Calculated properties

the reaction Si(SiH$_3$)F$_2$-SiH$_3$ + H2O (Si-Si cleavage, aqueous, Si cluster model) (associative pathway in pure water, 2 extra explicit H2O) was studied in LC-ωPBE-D3(BJ)/SMD//B3LYP-D4 (remark: this method missed its lab check), where its Gibbs energy of the reactant complex relative to the separated reactants (25 °C) equals 23.9 kJ/mol, its Gibbs energy of the first transition state relative to the separated reactants (Si-O forms and H transfer, 25 °C) equals 65.0 kJ/mol, its Gibbs energy of the intermediate relative to the separated reactants (adduct, 25 °C) equals 34.8 kJ/mol, its Gibbs energy of the second transition state relative to the separated reactants (Si-Si breaks and 2 H transfers, 25 °C) equals 109.5 kJ/mol and its Gibbs energy of the product complex relative to the separated reactants (25 °C) equals -93.4 kJ/mol. Within PBEsol on HSE06 geometries, an O vacancy with 2 La in place of Hf and Zr beside it (charge 0; 0.8 Å into the orthorhombic Hf0.5Zr0.5O2 from the interface; nearest its centre are La at 1.8 Å, O at 1.9 Å and La at 2.1 Å) in a stack of o-phase Hf$_{0.5}$Zr$_{0.5}$O$_2$(100) on an amorphous SiO$_2$ layer (remark: atoms' shifts narrowly missed their lab check; one small model of the interface; the alloy is an ordered stand-in; includes a wider rearrangement of the stack; atoms move off their sites) is found to have an initial-state O 1s binding-energy shift caused by the defect (one atom 1.9 Å from the defect's centre) of -0.18 eV, an initial-state O 1s binding-energy shift caused by the defect (one atom 2.6 Å from the defect's centre, the lower in value of 2 sorts there) of -0.41 eV, an initial-state O 1s binding-energy shift caused by the defect (one atom 2.6 Å from the defect's centre, the higher in value of 2 sorts there) of -0.27 eV, an initial-state O 1s binding-energy shift caused by the defect (one atom 2.7 Å from the defect's centre) of -0.13 eV, an initial-state O 1s binding-energy shift caused by the defect (one atom 2.8 Å from the defect's centre) of 0.83 eV and an initial-state O 1s binding-energy shift caused by the defect (one atom 2.9 Å from the defect's centre) of 0.55 eV.